[rev-vdW-DF2//r2SCAN+rVV10] SrTiO3(001) (tetragonal, SrO-terminated), starting from the bare surface, with 0.8 O per square nanometre exchanged for 2 Cl apiece, simulation cell with a 1.21 nm² cross-section parallel to the surface: vacuum potential energy step change from the unmodified surface, relative to the deep-slab potential = 1.52 eV
[RPBE//r2SCAN+rVV10] hydroxylated monoclinic ZrO2(001) surface bearing 7.5 bridging OH/nm², after 7.5 OH/nm² were substituted by Cl, simulation cell with a 1.07 nm² cross-section parallel to the surface: vacuum potential energy step change from the unmodified surface, relative to the deep-slab potential = 1.04 eV
[HSE06//r2SCAN+rVV10] restructured bare (0001) surface of β-Si3N4 following adsorption of 6.0 molecules of HF per square nanometer, simulation cell with a 1.50 nm² cross-section parallel to the surface (remark: a rebuilt layer, which a real surface needn't reach): vacuum potential energy step change from the unmodified surface, relative to the deep-slab potential = -0.26 eV